Computed values

a-InZnO (In:Zn = 5:1), O atom (bonded to 3 In; 3.49 Å from the defect) at an O vacancy (charge +2; the missing O was bonded to 3 In; nearest metals In at 1.9 Å, In at 2.1 Å, In at 3.0 Å, In at 3.6 Å and In at 3.7 Å)
functional: HSE06 on r²SCAN geometries
remark: such values missed their lab check; a learned potential made the glass; includes a lasting rearrangement of the glass
¹⁷O C_Q: 6.31 MHz

a-InGaO (In:Ga = 1:2), O atom (bonded to 1 In and 2 Ga; 3.94 Å from the defect) at interstitial H (charge -1; as H on metal; nearest metals In at 1.9 Å, In at 2.0 Å, Ga at 3.2 Å, Ga at 3.2 Å and In at 3.5 Å)
functional: r2SCAN
remark: such values missed their lab check; a learned potential made the glass; usually not the lowest form at this charge; includes a lasting rearrangement of the glass
¹⁷O C_Q: 5.03 MHz
ηQ: 0.12

a-InZnO (In:Zn = 1:5), O atom (bonded to 1 In and 3 Zn; 3.73 Å from the defect) at interstitial H (charge +1; as a hydroxyl; nearest metals Zn at 2.3 Å, Zn at 2.4 Å, Zn at 2.5 Å, Zn at 2.5 Å and Zn at 2.8 Å)
functional: r2SCAN
remark: such values missed their lab check; a learned potential made the glass
¹⁷O C_Q: 2.47 MHz
ηQ: 0.48

a-GaZnO (Ga:Zn = 2:1), O atom (bonded to 2 Ga and 1 Zn; 2.35 Å from the defect) at interstitial H (charge -1; as H on metal; nearest metals Ga at 1.6 Å, Ga at 2.0 Å, Ga at 2.5 Å, Ga at 3.1 Å and Zn at 3.4 Å)
functional: r2SCAN
remark: such values missed their lab check; a learned potential made the glass; usually not the lowest form at this charge
¹⁷O C_Q: 5.21 MHz
ηQ: 0.68